Calculated properties

HSE gives a SrCaSi(110) slab (F-43m) (12.9-Å-thick slab) a calculated band gap of 0.7 eV. r²SCAN gives the (110) surface of Ru2Co3 (Immm) (8.4 Å film) a calculated band gap of 0.0 eV. HSE gives a CsBr2(110) slab (I4/mmm) (13.8-Å-thick slab) a calculated band gap of 3.2 eV. HSE gives a ZrVSb(100) slab (I4/mmm) (8.0-Å-thick slab) a calculated band gap of 0.0 eV. r²SCAN predicts that a film with its surfaces parallel to the (001) planes of ZrMnGe (approximately 14 Å thick, indexed in the unit cell of the ordered structure) has a calculated band gap of 0.0 eV. PBEsol+DMFT gives a ZrTiAg(001) slab (P4/nmm) (9.3-Å-thick slab) a calculated band gap of 0.0 eV. HSE predicts that the (101) surface of LaNi4Zn2 (I4/mmm) (11.7 Å film) has a calculated band gap of 0.0 eV. HSE predicts that NbRhSb (F-43m) has a calculated band gap of 0.0 eV. HISS gives the (11-20) surface of MnNiF6 (R-3) (12.4 Å film) a calculated band gap of 0.8 eV. MGGAC gives Ir2BiAsS2 (P2_1) a calculated band gap of 1.5 eV. r²SCAN gives TiV5Co5Ir (Cm) a calculated band gap of 0.0 eV. LDA predicts that a CaNiPN(100) slab (P4/nmm) (7.2-Å-thick slab) has a calculated band gap of 0.0 eV. HSEsol predicts that Al2CO (I-42d) has a calculated band gap of 2.8 eV. HSE gives In2AlAs3 (C2) a calculated band gap of 1.1 eV. LDA predicts that HfB12 (Fm-3m) has a calculated band gap of 0.0 eV. GGA-PBEsol predicts that Mg2Sn3O8 (C2/m) has a calculated band gap of 2.4 eV.